First-principles data

PBEsol run on Al on Pt's site in a stack of amorphous HfO2 between Pt(111) electrodes, in the interfacial atomic layer of the electrode at interface 1, 1 O and 9 Pt nearest neighbours, areal density 9.9×10¹³ cm⁻² (remark: one site in one model; not checked against measurements) finished: formation energy at the electrode's Fermi level (against fcc Al and fcc Pt) = -2.73 eV
r2SCAN run on O vacancy in a sandwich of amorphous HfO2 between Ti3AlC(001) electrodes, distance to the outermost electrode plane 3.6 Å, interface 2, in am-HfO2, coordination 3 Hf, sheet density 7.2×10¹³ cm⁻² (remark: one site in one model; far spins add noise; not checked against measurements) finished: ΔEf at the gate-electrode Fermi level, O2 molecules as reference = 6.89 eV, energy to transfer this site's O into an inner interstitial site of the electrode (negative if energetically favourable) = 2.53 eV, energy change on transferring O from this site to a pre-existing C vacancy in the gate metal (negative if favorable) = 1.03 eV, energy change on moving this site's O atom to the closer interface (negative if energetically favorable) = 1.41 eV
r2SCAN run on substitutional O_N in a TiN(111)/o-Hf0.5Zr0.5O2/TiN(111) stack, in the electrode, 1.2 Å from interface 1, coordinated by 6 Ti, 6.3×10¹³ cm⁻² (remark: one site in one model; not checked against measurements) finished: formation energy with EF at the electrode Fermi level, relative to O2 and N2 molecules = -1.33 eV
PBEsol run on N vacancy in a TaN(001)/amorphous SiO2/TaN(001) stack with 4.0 more O per nm², in the electrode, 4.4 Å from interface 1, coordinated by 6 Ta, 8.0×10¹³ cm⁻² (remark: one site in one model; not checked against measurements) finished: ΔEf at the gate-electrode Fermi level, N2 molecules as reference = 0.92 eV
HSE06 run on O vacancy in TiN(001)/m-ZrO2(010)/TiN(001), site coordinated to 1 Ti and 2 Zr, 2.0 Å from the electrode's surface plane at interface 2, 9.2×10¹³ cm⁻² (remark: one site in one model; includes a wider rearrangement of the stack; not checked against measurements) finished: ΔEf at the gate-electrode Fermi level, O2 molecules as reference = 5.55 eV, scavenging energy to move this site's O into the electrode (negative if favourable) (on an inner site of the electrode's N in its middle plane, which is pushed towards the interface or into it) = 7.15 eV, energy change on transferring O from this site to a pre-existing N vacancy in the gate metal (negative if favorable) = 1.57 eV, energy change on moving this site's O atom to the closer interface (negative if energetically favorable) = 0.23 eV
LAK run on H substituting for O in a stack of amorphous Al2O3 sandwiched between TiN(001) electrodes, site coordinated to 3 Al and 1 Ti, 1.9 Å from the electrode's surface plane at interface 1, 8.6×10¹³ cm⁻² (remark: one site in one model; includes another atom's leaving its site; includes a wider rearrangement of the stack; not checked against measurements) finished: formation energy with EF at the electrode Fermi level, relative to H2 and O2 molecules = 6.25 eV
r2SCAN run on Ti site occupied by Al in a stack of amorphous SiO2 between two TiN(001) contacts with an extra 1.7 O per nm², electrode plane in contact with the oxide, interface 1, first shell of 5 N, defect coverage 8.6×10¹³ cm⁻² (remark: one site in one model; not checked against measurements) finished: defect formation energy, Fermi level at that of the electrode, fcc Al and hcp Ti references = 1.84 eV
r2SCAN run on F substituting for O in a stack of amorphous Ta2O5 sandwiched between TiN(001) electrodes, site coordinated to 2 Ta and 1 Ti, 2.0 Å from the electrode's surface plane at interface 1, 8.6×10¹³ cm⁻² (remark: one site in one model; includes another atom's leaving its site; includes a wider rearrangement of the stack; not checked against measurements) finished: formation energy with EF at the electrode Fermi level, relative to F2 and O2 molecules = 0.75 eV
PBEsol run on Hf site occupied by Al in a stack of amorphous HfO2 between two TaN(001) contacts with an extra 4.8 O per nm², site coordinated to 1 N and 6 O, 2.7 Å from the electrode's surface plane at interface 1, 8.0×10¹³ cm⁻² (remark: one site in one model; includes a wider rearrangement of the stack; not checked against measurements) finished: defect formation energy, Fermi level at that of the electrode, fcc Al and hcp Hf references = 2.34 eV
r2SCAN run on W on Zr's site in a stack of orthorhombic Hf0.5Zr0.5O2 between W(001) electrodes with 6.0 more O per nm², 2.6 Å from the outermost electrode plane at interface 1, site bonded to 7 O, 7.5×10¹³ cm⁻² (remark: one site in one model; not checked against measurements) finished: formation energy at the electrode's Fermi level (against bcc W and hcp Zr) = 5.55 eV
LAK run on O vacancy in TiN(001)/m-HfO2(010)/TiN(001), interface 2, m-HfO2 side, 6.9 Å from the electrode's surface plane, site bonded to 4 Hf, 9.4×10¹³ /cm² (remark: one site in one model; not checked against measurements) finished: ΔEf at the gate-electrode Fermi level, O2 molecules as reference = 6.62 eV, scavenging energy to move this site's O into the electrode (negative if favourable), on an inner site of the electrode's N, which is pushed towards the interface or into it = 6.88 eV, energy change on transferring O from this site to a pre-existing N vacancy in the gate metal (negative if favorable) = 2.18 eV, energy change on moving this site's O atom to the closer interface (negative if energetically favorable) = 1.10 eV
HSE06 run on interstitial H in a stack of monoclinic HfO2(010) sandwiched between W(110) electrodes, 2.0 Å from the terminating plane of the electrode at interface 1, density per area 9.4×10¹³ cm⁻² (remark: one site in one model; not checked against measurements) finished: ΔEf at the gate-electrode Fermi level, H2 molecules as reference = -0.92 eV